Computed values

With HSE06, we obtain for ScMo₂O₆ (P2₁/c) an enthalpy of formation of -2.39 eV atom⁻¹.
Calculations on delafossite YCuO₂ (R3̄m) with r2SCAN yield a modulus of rigidity of 37 GPa and a Young modulus of 101 GPa.
With r²SCAN+rVV10, we obtain for Na₂GeSe₃ (P2₁/c) an enthalpy of formation of -0.89 eV atom⁻¹.
With r²SCAN, with faces that a learned potential relaxed and DFT didn't, we obtain for Y₂O₂(O₂) (C2/m) a 5 nm particle formation energy from slabs optimized with a machine learning potential rather than DFT of -3.098 eV atom⁻¹.
With r2SCAN, we obtain for Dy₂Er₃S₇ (C2/m) an atomic volume of 22.3 Å^3/atom.
With r2SCAN, we obtain for the (010) Y₂Ir₃Si₅ surface (Ibam) a surface energy γ of 1.50 J/m2.
With r²SCAN+rVV10, we obtain for the (101̄4) Lu₂GeTe surface (R3̄m) a surface energy γ of 0.88 J/m2.
Calculations on InTaO₄ (Cmmm) with DD-r²SCANH with spin-orbit coupling yield a calculated bandgap of 4.97 eV.
With r2SCAN, we obtain for TaBeGa (Imma) an atomic volume of 13.2 Å^3/atom.
With r2SCAN, we obtain for the (110) surface of SrCu7O12 (Im-3) an O adsorption energy (r2SCAN) of 2.74 eV, an adsorption energy of OH calculated with the r²SCAN functional of 0.87 eV and a r2SCAN adsorption energy of O relative to that of OH of 1.88 eV.
With r2SCAN, we obtain for the (001) surface of ScPd5Sn (P4/mmm) a surface energy γ of 1.42 J/m2.
Calculations on WP2 (Cmc21) with r2SCAN yield an enthalpy of formation of -0.40 eV atom⁻¹.
Calculations on the (0001) surface of SrIr2O6 (P-31m) with r2SCAN yield a H adsorption energy (r2SCAN) of -1.40 eV, an adsorption energy of CH₃ calculated with the r²SCAN functional of 0.08 eV and a r2SCAN adsorption energy of H relative to that of CH₃ of -1.48 eV.
With PBEsol, we obtain for the (101̄1) Hf₂GeN surface (P6₃/mmc) a WF of 3.81 eV.
Calculations on rutile GeO₂ with r2SCAN yield a mass density of 6.22 g cm⁻³, an energy above the convex hull of competing phases of -472 meV per atom and a crystal binding energy relative to isolated atoms of 5.00 eV atom⁻¹. In experiments on GeO2 (P42/mnm), the density is 6.239 g/cm³ (α, tetragonal, 293 K) and the cohesive energy is 4.9919 eV per atom (tetragonal, 0 K).
With r2SCAN, we obtain for an interstitial B atom in Lu₂Ru₂O₇ (Fd3̄m) a relaxation volume of one B interstitial of 8.7 Å³ and a M_tot(host cell + one B atom) − M_tot(host cell) of 0.93 μ_B.
Calculations on CaGa₁₀O₁₆ (R3m) with r2SCAN yield an enthalpy of formation of -2.12 eV atom⁻¹.
Calculations on Pb on Bi's site in Aurivillius-phase SrBi2Ta2O9 (Cmc21) with r²SCAN, against HSE06's band edges yield a donor ionization energy of 2.52 eV, an acceptor charge transition level referenced to the VBM of 1.23 eV and a deepest defect level measured from the nearest band edge of 1.23 eV.
With RPBE, we obtain for the (112̄0) Fe₂Co₂Ge surface (R3̄m) (slab: large) an energy of hydrogen adsorption with the revised Perdew–Burke–Ernzerhof (RPBE) functional of -0.55 eV, an energy of nitrogen adsorption with the revised Perdew–Burke–Ernzerhof (RPBE) functional of -0.36 eV and a difference in energy of adsorption (H minus N) at the GGA-RPBE level of -0.197 eV.
With r²SCAN+rVV10, we obtain for the (021) ZrSi2-type HfGe₂ surface a WF of 4.69 eV.
With r2SCAN, we obtain for Zr₂Fe₃Ge (P6₃/mmc) a maximum on-site magnetic moment of 2.34 μ_B, a spontaneous magnetization of 0.59 T, an absolute DOS spin polarization at E_F of 29 % and a min(E_non-FM) − E_FM of 9 meV per magnetic atom.
Calculations on the (101̄1) LuPtP surface (P6̄m2) with r2SCAN yield a surface energy γ of 1.24 J/m2.
Calculations on the (101) Ti₅GaSb₂ surface (I4/mcm) with r2SCAN yield a surface energy γ of 1.65 J/m2.
With r2SCAN, we obtain for the (110) surface of Ti2NbAl (Cmcm) (remark: on (110), with the saddle 0.75 eV below the gas) a DFT-r2SCAN reaction barrier for H₂O dissociation starting from the free molecule and clean surface of 0.00 eV.